DFT results

crystal, space group, functional, remark, energy of mixing from Pt3Ge and Pt3Si in the I4/mcm structure [meV/atom]
ordered Pt3Si0.75Ge0.25, "P-42m, tetragonal", HSE12s, doubtful: the cell and its end members may not have kept one structure, 2.286
Pt12SiGe3, P-42m, MS-B86bl, doubtful: it includes the strain energy of another functional's geometry, 3.016